1. sapphire (Al2O3), pair made of Cl substituting for O and Ga substituting for Al, lowest-energy configuration for each charge state: r²SCAN (remark: not checked against measurements) lowest eigenvalue of the elastic dipole tensor in charge state -1, with the Fermi level at the VBM (positive for lattice expansion) 25.0 eV, elastic dipole tensor, middle principal component, q = -1, E_F at VBM, positive if the defect expands the lattice 43.9 eV, largest elastic dipole eigenvalue at charge -1, Fermi energy at the valence-band maximum (positive if the lattice expands) 50.9 eV
2. monoclinic ZrO2 in P21/c, #14, Au substituting for Zr, charge -2, spin 1/2, about C1 symmetry, nucleus: O with 3 Zr at 2.15 to 2.22 Å and 1 Au at 2.22 Å, 2.22 Å from the atom with the most spin: HSE06 site-projected net spin of p character (PAW sphere) 0.105 electrons
3. reaction Ir(acac)(CO)* → Ir(CO)* + acac* on Si-terminated IrSi(011) (axes b < a < c), acac: acetylacetonate: rev-vdW-DF2 (remark: DFT didn't follow the whole path) iridium-carbon distance in the activated complex (bond being broken) 3.04 angstrom, modulus of the imaginary harmonic frequency of the transition structure on a rigid slab 25 cm^-1, zero-point energy contribution to the forward activation barrier -0.04 eV
4. a rearranged form of hydroxylated hexagonal La2O3(0001), with OH, after replacing 10.0 OH per nm² by Br, 1.20 nm² cell: r2SCAN+rVV10 (remark: a rebuilt layer, which a real surface needn't reach) mean Bader charge on the unmodified surface, lifted La bonded to 3 added Br 2.12 e, mean Bader charge after the modification, lifted surface La bonded to 3 Br of the added atoms 2.09 e, average length of the intact La–O back bonds before surface modification (lifted surface La bonded to 3 added Br) 2.561 angstrom, average length of the intact La–O back bonds after surface modification (lifted surface La bonded to 3 added Br) 2.307 angstrom
5. β-Ga2O3 (C2/m) with 8.33% Mn occupancy of the Ga sublattice (N_Mn = 3.2×10²¹ cm⁻³), neutral dopant in a periodic supercell, site coordinated by 6 O, undoped r2SCAN lattice parameters, C_s site symmetry, without SOC: r²SCAN (remark: not checked against measurements; another form is close in energy, and other methods may prefer it) calculated lowest majority-spin in-gap impurity band centre, E − E_VBM 1.78 eV, calculated bottom of the lowest majority-spin impurity band in the gap, above the valence band edge 1.60 eV, calculated lowest spin-majority gap impurity band, upper edge above the VBM 1.98 eV, occupation of the lowest majority-spin impurity-derived band between the VBM and CBM 100 %, percentage of the lowest majority-spin impurity band in the gap residing on Mn 60 %, Mn-neighbor fraction of the lowest majority-spin IB in the gap 33 %
6. Nb2N in P-31m, #162, vacancy-mediated migration of Hf, occupying the Nb lattice site, associated with a missing Nb atom: optB86b-vdW on r2SCAN geometries (remark: the same calculation in r2SCAN missed its lab check) activation energy of diffusion at a fixed vacancy concentration 3.08 eV
7. nitrided SiO2 on Si0.75Ge0.25(110) biaxially strained to Si, Si atom (bonded to 1 O at 1.60 Å, 1 N at 1.78 Å and 2 Si at 2.32 to 2.41 Å; 1.8 Å from the defect's centre; 0.7 Å into the Si0.75Ge0.25 from the interface) at an N dangling bond (backed by two Si) (charge +1; 0.2 Å into the Si0.75Ge0.25 from the interface) in a stack: HSE06 ΔSCF (remark: atoms' shifts narrowly missed their lab check; one small model of the interface; the defect has rebonded away from its first site; the frozen core made Si's shifts 12% too large in test molecules) Si 2p binding energy minus its average over interior sites of the Si0.75Ge0.25 without the defect 1.92 eV
8. La/Sc co-substituted Sr4Ti3O10 (Ruddlesden-Popper phase, 2 La replacing Sr and 2 Sc replacing Ti in 2 f.u.), minimum-energy arrangement found, unstressed, space group P1, Ruddlesden-Popper parent axes a ≤ b: PBEsol (remark: the same calculation in r2SCAN+rVV10 missed its lab check; the Ruddlesden-Popper cell can't hold tilts that may lower it; the cell is polar, so this may be a frozen ferroelectric's response) soft-mode frequency (E ∥ a) 102 cm^-1, frequency of the soft mode polarized along b 126 cm^-1, frequency of the c-polarised soft phonon 190 cm^-1, soft-mode fraction of the ionic dielectric constant along a 0.11, soft-mode dielectric strength normalised to the sum over all polar phonons (E ∥ b) 0.11, soft-mode dielectric strength normalised to the sum over all polar phonons (E ∥ c) 0.10
9. α-cristobalite SiO2(101) with 4.9 single silanols per nm², band of the bend of OH bonded to Si (mixed with the Si-O stretch of OH bonded to Si; motion of the slab's own bonds; 2 modes per cell) at the reacting site before the step O-H* + HfBr4 → O-HfBr3* + HBr, 1.6 nm² cell: rev-vdW-DF2 (remark: not checked against measurements) surface-normal component of the infrared intensity per cell 22 km/mol
10. baddeleyite-type HfO2, Ag substituting for Hf, charge +2, spin 1/2, about C1 symmetry, nucleus: O with 1 Ag at 2.07 Å and 3 Hf at 2.17 to 2.36 Å, 2.71 Å from the atom with the most spin: HSE06 site-projected net spin of p character (PAW sphere) 0.030 electrons
11. Si3H8* dissociating to SiH3SiH2* + SiH3* on Co/Si-terminated CoSi(100) carrying 0.6 preadsorbed iPr-dad per square nanometre, 1.56 nm² cell, iPr-dad: 1,4-diisopropyl-1,4-diazabutadiene: optB88-vdW//rev-vdW-DF2 (remark: the same calculation in rev-vdW-DF2 missed its lab check on clean surfaces' barriers) reverse barrier referenced to the products adsorbed separately 0.86 eV, E_TS − E(gas-phase reactant) -2.87 eV
12. InP in F-43m, #216, Si substituting for P at the P core of a 30° Shockley partial, Burgers vector 1/6⟨112⟩, line along ⟨110⟩, glide plane (111), core structure: glide set, with its core atoms paired along the line, one defect per 16.7 Å of line: r²SCAN (remark: this method missed its lab check in Si; includes the potential of a charged line, which depends on the cell) defect–dislocation interaction energy at defect charge q = -1, with attraction counted as positive 0.71 eV
13. amorphous In-Ga-Zn oxide (In:Ga:Zn = 3:1:1), O atom (neighbours In at 2.15 Å (which has 5 O), In at 2.17 Å (5 O), In at 2.27 Å (6 O), In at 2.38 Å (6 O); 2.65 Å from the defect) at an O vacancy (charge +2; the missing O was bonded to 4 In; nearest metals In at 2.2 Å, In at 2.4 Å, In at 2.5 Å, In at 2.8 Å and Zn at 3.3 Å): LAK with a full core hole on r2SCAN geometries (remark: such values missed their lab check; a learned potential made the glass; includes a lasting rearrangement of the glass) O K-edge XANES onset shift (same atom, with defect minus without) -0.43 eV, E_centroid(with defect) − E_centroid(without defect) for the same atom's O K-edge absorption -0.35 eV
14. amorphous ternary oxide containing indium and gallium in a mole ratio of 3 to 1, O atom (neighbours Ga at 1.85 Å (which has 4 O), In at 2.14 Å (5 O), In at 2.18 Å (5 O); 2.61 Å from the defect) at an O vacancy (charge 0; the missing O was bonded to 3 In and 1 Ga; nearest metals In at 1.5 Å, In at 2.4 Å, Ga at 2.5 Å, In at 2.6 Å and In at 2.8 Å): HSE06 on r2SCAN geometries (remark: such values missed their lab check; a learned potential made the glass; it may ionize in a larger cell; includes a lasting rearrangement of the glass) ¹⁷O QCC (C_Q) 5.17 MHz, asymmetry parameter η of the electric field gradient tensor 0.36
15. MoSi2 in I4/mmm, #139, anti-site disordering, LRO parameter η = 0.50 (η = 1 perfectly ordered, η = 0 random), spins initialized parallel: PBEsol (remark: the lattice partly rebuilt itself on relaxing; a cell changed shape, which a film might not allow; relaxed without spin) smallest nearest-neighbour separation between molybdenum atoms 2.41 angstrom, d_min(Mo–Si) 2.35 angstrom, smallest nearest-neighbour separation between silicon atoms 2.29 angstrom
16. an intermediate of the gas-phase ligand exchange Sc(N(CH3)2)3 + Al(CH3)3 → Sc(N(CH3)2)2(CH3) + Al(N(CH3)2)(CH3)2, singlet, with both the old and the new bonds: ωB97X-D3(BJ) Sc–N separation for the bond that undergoes scission in the reaction 2.18 angstrom, Mayer bond index of the Sc-N bond that the reaction cleaves 0.49, Al–C separation for the bond that undergoes scission in the reaction 2.10 angstrom, Mayer bond index of the Al-C bond that the reaction cleaves 0.64, separation of the scandium and carbon atoms between which the reaction forms a bond 2.34 angstrom, Mayer bond order (MBO) of the Sc–C bond created during the reaction 0.56
17. amorphous ternary oxide containing indium and gallium in a mole ratio of 1 to 5, O atom (bonded to 3 Ga; 2.90 Å from the defect) at an O vacancy (charge +2; the missing O was bonded to 1 In and 2 Ga; nearest metals Ga at 2.5 Å, In at 2.7 Å, In at 3.4 Å, Ga at 3.6 Å and Ga at 3.7 Å): LAK on r2SCAN geometries (remark: such values missed their lab check; a learned potential made the glass; includes a lasting rearrangement of the glass) ¹⁷O QCC (C_Q) 4.13 MHz
18. Ga3AlP4 in P-43m, Si on Al's site, an ordered alloy, with the pure elements as reservoirs: r2SCAN with HSE06 band edges (remark: not checked against measurements) formation energy (E_F = E_g/2) 1.25 eV, stable charge state q at midgap E_F 1 e
19. one Br atom on free-standing monolayer h-BN, four-atom hole around one N (that N and its three neighbours removed), at the saddle point for passage through the sheet: HSE06-D3(BJ) on r2SCAN+rVV10 geometries (remark: bonds of the sheet break open; the top is no saddle, but the path's highest minimum) total m_spin 1 Bohr magnetons, max. antiparallel local moment (PAW sphere, absolute value) 0.59 Bohr magnetons, μ_max (PAW sphere) 0.60 Bohr magnetons, calculated E_LUMO − E_HOMO at Γ (68 sheet atoms per periodic cell) 2.02 eV
20. surface step WO2Cl2* + H* → WO2Cl* + HCl* on the Si-terminated (112) surface of tetragonal WSi2 with 7.2 pre-adsorbed H per nm², slab area 1.24 × 10⁻¹⁴ cm² per cell: optB88-vdW//rev-vdW-DF2 (remark: the same calculation in rev-vdW-DF2 missed its lab check on clean surfaces' barriers; the layer rearranges into a higher form than its reference, and a lower one may exist) activation barrier from reactants adsorbed at infinite separation 1.76 eV, transition-state destabilisation relative to the clean surface, both energies referenced to the gas (positive = less stable) 0.47 eV
21. AlN (000-1) surface, 2×2, Al adatoms, otherwise adsorbate-free, neutral Sb atom on N's site, slab model with a 1.00 nm² lateral cell: r2SCAN+rVV10 Bader atomic charge of Sb in the fifth atomic layer from the surface -2.16 e
22. zinc-blende GaP in F-43m, Si on Ga's site next to a vacancy of P, charge +1, spin 1/2, about Cs symmetry, nucleus: Ga with 4 P at 2.35 to 2.39 Å, 3.9 Å from the atom with the most spin: HSE06 (remark: this charge is never the stable one; the isotropic part lacks core polarization) ⁶⁹Ga A-tensor eigenvalue of least magnitude 57.3 MHz, gallium-69 hyperfine parameter along the principal axis of second-strongest coupling 58.2 MHz, ⁶⁹Ga principal hyperfine coupling constant (largest in magnitude) 76.5 MHz
23. the reaction Hf(MeCp)* → Hf* + (MeCp)* on Hf/N-terminated HfN(100): RPBE//rev-vdW-DF2 (remark: this method puts whole depositions too far uphill) energy of reaction with all species adsorbed separately 1.81 eV
24. wurtzite AlN in P63mc, Hf on Al's site next to interstitial H, charge +1, spin 1/2, about Cs symmetry: r2SCAN on HSE06 geometries (remark: this charge is never the stable one) summed spin population Σρ(Al) 0.06 electrons, summed spin population Σρ(H) 0.48 electrons, summed spin population Σρ(Hf) 0.02 electrons, summed spin population Σρ(N) 0.44 electrons